Calculated properties

detailed balance with unit sticking on rev-vdW-DF2 predicts that AlH₃/Cu(111) (remark: this method missed its lab check on binding energies; some starts fell apart, so it may be short-lived) has a log10 of the desorption rate constant in s⁻¹ (200 °C) of -2.2, a log10 of the desorption rate constant in s⁻¹ (300 °C) of 1.0 and a log10 of the desorption rate constant in s⁻¹ (400 °C) of 3.2. DD-RSH-CAM gives Ru on C's site in 3C-SiC (space group F-43m) (remark: less sure for a partly filled d or f shell; a charge may not be stable) a transition level above valence band (+2/+1) of 0.82 eV, a transition level below conduction band (+2/+1) of 1.62 eV, a transition level above valence band (+1/0) of 0.95 eV and a transition level below conduction band (+1/0) of 1.49 eV. r2SCAN gives an O atom (bonded to 2 In and 1 Ga; 2.78 Å from the defect) at interstitial H (charge +1; as a hydroxyl; nearest metals Ga at 2.4 Å, Ga at 2.5 Å, Ga at 2.5 Å, Ga at 2.7 Å and In at 3.2 Å) in In-Ga-Zn oxide (amorphous, 1:3:2 metal atomic ratio) (remark: not checked against measurements; a learned potential made the glass; without the cell's charged background, about 0.2 eV higher per unit of positive charge; with the core hole its sign may differ) an initial-state O 1s binding-energy shift (relative to its element's mean in the defect-free film) of -0.13 eV and an initial-state O 1s binding-energy shift (relative to the same atom without the defect) of 0.18 eV. r2SCAN+rVV10 predicts that rutile TiO2 ((001) film at +3% biaxial strain, space group I-4, the ideal rutile cell's axes a ≤ b) (remark: not checked against measurements) has a lattice constant a of 4.721 Å, a lattice constant b of 4.721 Å, a lattice constant c of 2.909 Å and a volume per formula unit of 32.42 Å³. r2SCAN+rVV10 gives GeCl4 adsorbed on clean Si(100)-p(2×2) with buckled dimers (1.18 nm² surface unit cell) (remark: a lower, reacted state exists) a shortest distance from the molecule's Cl to the surface's Si of 3.10 Å. r2SCAN-D4//ωB97X-D3(BJ) gives gaseous F2 (name: fluorine) an adiabatic ionization energy of 15.32 eV. rev-vdW-DF2 gives SiN adsorbed on Al-terminated γ-TiAl(110) a shortest bond from adsorbate N to surface Al of 2.02 Å, a shortest bond from adsorbate N to surface Ti of 2.10 Å, a shortest bond from adsorbate Si to surface Al of 2.54 Å, a shortest bond from adsorbate Si to surface Ti of 2.66 Å and a N-Si bond length within the adsorbate of 1.90 Å. transition-state theory on rev-vdW-DF2//r2SCAN+rVV10 (no better than guessing on published processes) predicts that the initial uptake of MoCl5 after the inhibitor 2,2,6,6-tetramethyl-3,5-heptanedione (enol) (100 Pa; a full layer wherever it stays) on bare Mo(110) versus amorphous Si3N4 with 4.3 NH2 and 4.3 NH per nm² (precursor at 10 Pa) (remark: this method missed its lab check on sticking probabilities; first steps on ideal surfaces, not a film's selectivity; one patch of a glass that a learned potential made; the slab has a lower form; this approach missed its lab check on selectivity; uptake on Mo(110) may be too high; uptake on Si3N4 may be too high) has a log10 of the uptake rate on Mo(110) over that on Si3N4 (250 °C) of 0.0 and a log10 of the uptake rate on Mo(110) over that on Si3N4 (400 °C) of 0.5. r2SCAN+rVV10 predicts that reconstructed, F-bearing fluorinated monoclinic HfO₂(1̄11) after substitution of F for O (3.1 O sites per nm², 2 F per site) (surface unit cell of 1.31 nm²) (remark: a rebuilt layer, which a real surface needn't reach) has a shift of the vacuum level from the unmodified surface (against the potential deep in the slab) of -0.18 eV. B2GP-PLYP-D3(BJ)//ωB97X-D3(BJ) gives the gas-phase DEA reaction SnH₃(NiPr₂) + e⁻ → SnH₂(NiPr₂) + H⁻ (remark: not checked against measurements) a thermochemical threshold energy at 0 K of 2.38 eV. r2SCAN+rVV10 gives a shorted capacitor of tetragonal (P4mm) BaTiO3 (001) between RuO2-ended SrRuO3(001) electrodes (17 cation planes thick, ending in BaO, cubic perovskite SrRuO3 strained to fit the film, abrupt single-domain model, with La in place of all the outermost cations at its top interface, polarized away from the top interface, reached by spontaneous reversal from the opposite polarity, at the interface that the polarization points toward) (remark: not checked against measurements) an areal density of contacts from the film's O to the electrode's Ru of 6.4 per nm², a shortest length of contacts from the film's O to the electrode's Ru of 2.07 Å, a mean length of contacts from the film's O to the electrode's Ru of 2.07 Å, an areal density of contacts from the film's Ba to the electrode's O of 25.4 per nm², a shortest length of contacts from the film's Ba to the electrode's O of 2.78 Å and a mean length of contacts from the film's Ba to the electrode's O of 2.78 Å. r2SCAN predicts that an O atom (of a hydroxyl; neighbours Zn at 1.94 Å (which has 4 O), Ga at 2.02 Å (5 O); H at 0.964 Å; 0.96 Å from the defect) at interstitial H (charge -1; as a hydroxyl; nearest metals Zn at 2.4 Å, Zn at 2.4 Å, Ga at 2.5 Å, In at 2.9 Å and Ga at 2.9 Å) in low-density amorphous structure of InGaZnO₄ at 5.53 grams per cubic centimetre (remark: such values missed their lab check; a learned potential made the glass; metals trap two of the electrons, and in HSE06 such forms are almost never as stable as charge +1; includes a lasting rearrangement of the glass; the sign means little, as η is near 1) has a quadrupole coupling C_Q of ¹⁷O of 6.58 MHz and a field-gradient asymmetry η of 0.83.